DFT results

AlNi<sub>2</sub>Ba (Pmmn) by DFT (r2SCAN) (remark: metallic, and in good metals electrons carry most of the heat) → bulk over shear modulus 2.59, longitudinal sound speed 3.94 km/s, transverse sound speed 1.99 km/s, mean sound speed 2.23 km/s, Debye temperature 240 K, minimum lattice thermal conductivity 0.57 W/(m K)